## IrTiO₃ (R3c)
GGA-PBEsol results
calculated electronic band gap: 0.00 eV

## Zn₄HgCdS₆ (P3m1)
GGA-PBEsol results
electron effective mass: 0.13 m_0

## AgAu (R3̄m)
GGA-PBEsol results
average volume per atom: 16.8 Å³ per atom

## Pt2Pd5 (C2/m)
r²SCAN results
cell parameter a: 8.763 Å
b: 3.921 Å
unit-cell edge length c: 6.188 Å
density: 14.54 g/cc
mean nearest-neighbour distance: 2.751 Å
cell angle beta (conventional cell): 97.87 deg

## Al₈Fe₄Zr (I4/mmm), under 5 GPa
WC results
DOS within ~0.4 eV of EF: 0.544 states/eV per atom
DOS spin polarization near EF: -15.21 %
maximum spin magnetic moment on a single atom: 1.238 Bohr magnetons

## Pt₄TaLa₂Si₃ (P4̄m2)
r²SCAN results
c33: 209.2 GPa
c44: 67.58 GPa
Hill-averaged Poisson ratio: 0.345
longitudinal sound velocity vl (polycrystalline): 4.444 km s⁻¹
transverse elastic wave velocity in the polycrystal: 2.161 km s⁻¹
Debye temperature derived from elastic moduli: 271.0 K

## RbPbBi (P63mc), +2% biaxial strain in the (11-20) plane
GGA-PBEsol results
strain energy: 3.030 meV atom⁻¹
average in-plane normal stress (+ tensile, − compressive): 0.603 GPa

## InPd₂Hf (P4/mmm), (001)-plane biaxial strain: +1.6%
HSEsol+SOC results
DOS within ~0.2 eV of EF: 0.369 states/eV per atom
Fermi-surface average of vF: 5.103 10⁵ m/s
strain energy: 6.001 meV atom⁻¹
average in-plane normal stress (+ tensile, − compressive): 3.391 GPa

## Ni₅Pd₂Co₅ (C2/m), (010)-plane biaxial strain: -2%
EAM (force field) results
strain energy: 5.441 meV atom⁻¹
average in-plane normal stress (+ tensile, − compressive): -3.909 GPa

## Ti₂ScAs (Cmcm), in the ScZr₂As lattice
r²SCAN results
DOS within ~0.2 eV of EF: 1.234 states/eV per atom
polycrystalline shear modulus in the Voigt-Reuss-Hill approximation: 42.98 GPa
modulus of elasticity (Hill average): 101.5 GPa
Hill-averaged Poisson ratio: 0.181
longitudinal sound velocity vl (polycrystalline): 5.094 km s⁻¹
transverse elastic wave velocity in the polycrystal: 3.179 km s⁻¹

## AgLiSc₂Te₄ (Ima2)
r²SCAN results
remark: doubtful
electron effective mass: 0.62 m_0

## MnPb₄Se₂Te₃ (I4mm)
r²SCAN results
remark: not the ground state
density: 7.607 g/cc
mean nearest-neighbour distance: 2.978 Å
cell parameter a: 4.457 Å
unit-cell edge length c: 31.31 Å
average distance from the Mn site to its 6 nearest neighbors: 3.045 Å